| formula | symmetry | case | functional | result |
|---|---|---|---|---|
| KIn(SeO3)2 | P-3 | - | HSE | calculated smallest direct gap 4.89 eV |
| Pd3Pt5P | Cmcm | wavelength: 633, thickness: 10 | PBEsol, from the optical spectrum | ħω_p (Drude) 3.18 eV |